DFT-HSE06 run on zinc-blende ZnS, N substituting for S (NS) (remark: a charge may not be stable; a lower state may be missing; a further charge may be stable; not checked against measurements) finished: maximum stable charge state, q_max = 2 e
DD-RSH-CAM run on Si2CN4 (space group Aea2, #41), Bi substituting for Si (BiSi) (remark: a further charge may be stable; the carriers may be the host's own; a charge may not be stable; this method missed its lab check) finished: maximum stable charge state, q_max = 1 e, minimum stable charge state = -3 e
DD-RSH-CAM run on indium aluminum arsenide (InAl3As4) (space group P-43m, #215), Pt in an interstitial position (Pt_{i}), chemically ordered alloy (remark: a lower state may be missing; this method missed its lab check) finished: maximum stable charge state, q_max = 1 e
DFT-HSE06 run on BiSbTe3 (space group P2/m, #10), H in an interstitial position (H_{i}), chemically ordered alloy (remark: a charge may not be stable; a lower state may be missing; this method missed its lab check) finished: maximum stable charge state, q_max = 1 e, minimum stable charge state = -1 e
DFT-HSE06 run on wurtzite ZnO (space group P63mc, #186), Si substituting for O (SiO) finished: maximum stable charge state, q_max = 6 e
DD-RSH-CAM run on cubic CdTe, Li in an interstitial position (Li_{i}) (remark: a lower state may be missing; this method missed its lab check) finished: maximum stable charge state, q_max = 1 e, minimum stable charge state = 0.00 e
DFT-HSE06 run on gallium aluminum arsenide (Ga7AlAs8) (space group F-43m, #216), Be substituting for Al (BeAl), chemically ordered alloy (remark: not checked against measurements) finished: maximum stable charge state, q_max = 0.00 e, minimum stable charge state = -1 e
DD-RSH-CAM run on gallium aluminum phosphide (Ga3AlP4) (space group P-43m, #215), Mg substituting for Al (MgAl), chemically ordered alloy (remark: this method missed its lab check) finished: maximum stable charge state, q_max = 0.00 e, minimum stable charge state = -1 e
r2SCAN+rVV10 with HSE06 band edges run on rhombohedral Sb2Te3, Br substituting for Te (BrTe), Wyckoff 3a site, 6-fold coordinated by Sb, mean neighbour distance 3.17 Å (remark: this method missed its lab check) finished: maximum stable charge state, q_max = 1 e, minimum stable charge state = 0.00 e
DD-RSH-CAM run on β-Ga2O3, Cl in an interstitial position (Cl_{i}) (remark: a lower state may be missing; a further charge may be stable; the carriers may be the host's own; a charge may not be stable; this method missed its lab check) finished: maximum stable charge state, q_max = 3 e
r2SCAN with HSE06 band edges run on indium aluminum phosphide (InAlP2) (space group P-4m2, #115), Cl in an interstitial position (Cl_{i}) (remark: a lower state may be missing) finished: maximum stable charge state, q_max = 1 e, minimum stable charge state = -1 e
DFT-HSE06 run on Al2SbAs (space group P-4m2, #115), Ti substituting for Al (TiAl), chemically ordered alloy (remark: this method missed its lab check) finished: maximum stable charge state, q_max = 1 e, minimum stable charge state = -1 e
DFT-HSE06 run on rhombohedral Bi2Te3 (space group R-3m), Pt on Bi's site (remark: a further charge may be stable; this method missed its lab check) finished: maximum stable charge state, q_max = 1 e, minimum stable charge state = -1 e
DFT-HSE06 run on magnesium cadmium telluride (Mg3CdTe4) (space group P-43m, #215), Sc substituting for Mg (ScMg), chemically ordered alloy (remark: a further charge may be stable; this method missed its lab check) finished: maximum stable charge state, q_max = 1 e, minimum stable charge state = 0.00 e
DD-RSH-CAM run on gallium aluminum nitride (GaAl7N8) (space group Cm, #8), Ca substituting for Al (CaAl), alloy with ordered site occupancy, 2a crystallographic site with 4 adjacent nitrogen atoms, 1.90 Å away on average (remark: a charge may not be stable; a lower state may be missing; a further charge may be stable; this method missed its lab check) finished: maximum stable charge state, q_max = 2 e
r2SCAN with HSE06 band edges run on ordered ZnSe0.25S0.75 (space group #215), K substitutional on Zn, alloy with ordered site occupancies (remark: a further charge may be stable; this method missed its lab check) finished: maximum stable charge state, q_max = 0.00 e, minimum stable charge state = -1 e